DFT results

GGA-PBEsol gives a (10-10)-oriented film of CuPtSn2 (t ≈ 11 Å, outermost Sn atoms replaced with Pb) a DOS near EF (about ±0.2 eV) of 0.464 states/eV per atom.
GGA-PBEsol gives the (111) surface plane of AgAl3 (Pm-3m, #221) (film thickness 9.3 Å) a DOS near EF (about ±0.2 eV) of 0.359 states/eV per atom.
LDA gives the (110) surface plane of MgSr (Pm-3m, #221) (film thickness 14.8 Å) a DOS near EF (about ±0.2 eV) of 0.986 states/eV per atom.
GGA-PBEsol gives a (100)-oriented film of Al3Ga (around 13 Å thick, {211} surface in the parent cubic setting, substitutional In on the outermost Ga sites) a DOS near EF (about ±0.2 eV) of 0.420 states/eV per atom.
GGA-PBE predicts that the (001) surface of IrRu2NiGe2 (P-4m2) (6.2 Å film) has a DOS near EF (about ±0.2 eV) of 1.419 states/eV per atom.
GGA-PBEsol gives a (110)-oriented film of nickel monoaluminide (NiAl) (t ≈ 8 Å, outermost Al atoms replaced with Mn) a DOS near EF (about ±0.2 eV) of 0.628 states/eV per atom, a spin polarization near EF of -15.84 % and a maximum local spin moment of 3.619 μB.
GGA-PBEsol predicts that the (11-20) surface of Nb2CoCuSn2 (P3m1) (4.3 Å film) has a DOS near EF (about ±0.2 eV) of 0.977 states/eV per atom.
GGA-PBE gives the (010) surface plane of Ge2PtZr (Pmn21, #31) (film thickness 12.5 Å) a DOS near EF (about ±0.2 eV) of 0.524 states/eV per atom.
revPBE gives AlCo2Si2 (P-3m1, #164) a DOS near EF (about ±0.2 eV) of 0.292 states/eV per atom.
r²SCAN gives the (0001) surface plane of C40 niobium disilicide (P6422, #181) (film thickness 11.0 Å) a DOS near EF (about ±0.2 eV) of 0.715 states/eV per atom.
GGA-PBEsol predicts that the (010) surface plane of Co2Pd4Si3 (Amm2, #38) (film thickness 15.5 Å) has a DOS near EF (about ±0.2 eV) of 0.642 states/eV per atom, a spin polarization near EF of -31.25 % and a maximum local spin moment of 0.747 μB.
GGA-PBEsol gives the (11-20) surface plane of Ge2HfSn (R3m, #160) (film thickness 8.7 Å) (remark: doubtful: the cells may differ in a second way, such as a distortion that only some of them made, so their differences needn't come from the stated change) a DOS near EF (about ±0.2 eV) of 0.585 states/eV per atom.
GGA-PBEsol predicts that rock-salt zirconium nitride has a DOS near EF (about ±0.2 eV) of 0.327 states/eV per atom and a ⟨vF⟩ of 10.31 10⁵ m/s.
PBE+D3(BJ) predicts that a 2D slab of GaInO2 (P3m1, #156) (4 monolayers) has a DOS near EF (about ±0.2 eV) of 0.125 states/eV per atom.
GGA-PBEsol gives the (11-20) surface plane of diniobium carbide (Nb2C) (P-3m1, #164) (film thickness 7.8 Å) a DOS near EF (about ±0.2 eV) of 0.638 states/eV per atom.
AM05 gives the (110) surface plane of Fe5Ni4Pt (Pmmm, #47) (film thickness 8.4 Å) a DOS near EF (about ±0.2 eV) of 0.918 states/eV per atom, a spin polarization near EF of -63.99 % and a maximum local spin moment of 2.966 μB.
WC gives the (111) surface plane of Au3Cd (Pm-3m, #221) (film thickness 7.3 Å) (remark: doubtful) a DOS near EF (about ±0.2 eV) of 0.240 states/eV per atom.
LDA predicts that the (110) surface of HfTi2Fe (P4/mmm) (6.3 Å film) (remark: doubtful) has a DOS near EF (about ±0.2 eV) of 1.145 states/eV per atom.
rev-vdW-DF2 predicts that Pt2SSe3 (Pm, #6) has a DOS near EF (about ±0.2 eV) of 0.235 states/eV per atom.
r²SCAN gives the (11-20) surface plane of AlIr (R-3m, #166) (film thickness 7.0 Å) (remark: doubtful) a DOS near EF (about ±0.2 eV) of 0.612 states/eV per atom.
r²SCAN gives a 2D slab of HfSe2SnTe2 (Pm, #6) (1 layer thick) (remark: doubtful) a DOS near EF (about ±0.2 eV) of 0.229 states/eV per atom.
PBE+D3(BJ) predicts that titanium disulfide (TiS2) (P-3m1, #164) (remark: doubtful: the average over energy may be far from the value at the Fermi level itself, and can even change the other way) has a DOS near EF (about ±0.2 eV) of 0.178 states/eV per atom.
SCAN gives the (110) surface of Nb (Im-3m) (9.2 Å film) a DOS near EF (about ±0.2 eV) of 1.159 states/eV per atom.
r2SCAN+rVV10 gives the (100) surface plane of Ru2ScSi2Ta (Pmn21, #31) (film thickness 4.0 Å) a DOS near EF (about ±0.2 eV) of 0.627 states/eV per atom.